DFT results

At the r2SCAN+U level, CaCr₃O₄ (Pm3̄n, No. 223) shows a ρ of 4.73 g/cm3 and a ΔE vs. competing phases of 109 meV/atom.
According to r2SCAN+rVV10, SbTe2IO12 (P-1) has a theoretical E_gap of 1.9 eV.
At the r2SCAN level, ZnGe₂(NH₃)₂(CH₃)₂SeS₃ (101) (P1, No. 1) (remark: may be polar) shows a surface energy γ of 0.2 J m-2.
At the r2SCAN level, Mn₂TiGa (Fm3̄m, No. 225) shows a maximum atomic magnetic moment μ_max of 3.21 μB, a saturation magnetization of 0.98 T and an abs(P(EF)) of 26 %.
According to r2SCAN, Sr₃ScMoO₆ (R3̄c, No. 167) has a maximum atomic magnetic moment μ_max of 1.47 μB, a saturation magnetization of 0.00 T and an energy gain of the FM state over the most stable alternative spin configuration of -62 meV per magnetic atom.
According to r2SCAN, Ti₄Ru₃Cu₃ (R3̄m, No. 166) has an E_f of -0.3 eV per atom.
At the r2SCAN+rVV10 level, Sn₂SiTe₆ (Cm, No. 8) shows a volume of 32 Å3/atom.
At the r2SCAN level, Ag₃GaSiO₅ (P1, No. 1) shows a net magnetization of 0.0 Bohr magnetons per atom.
At the r2SCAN level, ScMoN2 (R-3) shows a volume of 11 Å3/atom.
According to r2SCAN, TiTa₇Fe₄Ir₆Sn₈ (Pmm2, No. 25) has a net magnetization of 0.0 Bohr magnetons per atom.
At the r2SCAN level, BaPrZnSbO₆ (Pc, No. 7) (remark: 4f moments left out) shows a net magnetization of 0.0 Bohr magnetons per atom.
At the r2SCAN+U level, Ni₂Rh₂O₅ (C2/m, No. 12) shows a net magnetization of 0.0 Bohr magnetons per atom.
According to r2SCAN, Sr₂LaGaS₅ (Pnma, No. 62) has a ρ of 4.09 g/cm3, a ΔE vs. competing phases of 38 meV/atom and a cohesive energy Ec of 4.81 eV per atom.
At the r2SCAN level, NaCaBi (P4/nmm, No. 129) shows a modulus of elasticity in shear of 22 GPa and an E of 54 GPa.
According to r2SCAN+rVV10, Mn₃Se₂S (Pmmn, No. 59) has a volume of 19 Å3/atom.
At the a learned potential, on a structure that the potential relaxed and DFT didn't level, V₄C₃N (R3̄m, No. 166) shows a MLIP-relaxed volume (no DFT relaxation) of 8.78 Å3/atom, a MLFF formation energy E_form of the MLFF-optimised structure without DFT re-optimisation of -0.587 eV per atom and a ΔE_MLIP vs. competing phases (MLIP-relaxed, not DFT-relaxed) of 110 meV/atom.
At the r2SCAN level, Y₂Mn₃Ni (R3̄m, No. 166) (nonmagnetic calculation) shows an E_f of 0.3 eV per atom.
At the r2SCAN level, Zn₂MoSiN₄ (P6₃/mmc, No. 194) shows a theoretical Eg^dir of 1.08 eV.
According to r2SCAN, FeZn (P4/mmm) has a modulus of elasticity in shear of 56 GPa and an E of 147 GPa.
According to r2SCAN+U, FeMo₃O₆ (Pc, No. 7) has a theoretical E_gap of 1.3 eV.
At the r2SCAN+U level, Ag₃NiNbO₅ (P1̄, No. 2) shows an E_f of -1.4 eV per atom.
At the r2SCAN+rVV10 level, LaGa₂P₃ (Pmc2₁, No. 26) shows a ρ of 4.60 g/cm3, a ΔE vs. competing phases of 99 meV/atom and a cohesive energy Ec of 4.34 eV per atom.
According to r2SCAN+rVV10, AgGaSnO₂ (Pca2₁, No. 29) has a volume of 15 Å3/atom.
According to HSE06, NiMnAl₂O₆ (R3, No. 146) (remark: the magnetic order is undecided) has a maximum atomic magnetic moment μ_max of 2.65 μB and a saturation magnetization of 0.13 T.